DFT results

- monoclinic Ba2Cu2SSe2 (#12), neutral selenium on the sulfur site (Se_S), cell size N_atoms = 28: HSE06 hybrid DFT maximum displacement of a host atom from its unrelaxed position 0.110 angstrom
- CaMg4Ag2 (P42/mnm), neutral N interstitial, 28-atom cell: r2SCAN meta-GGA maximum displacement of a host atom from its unrelaxed position 0.378 angstrom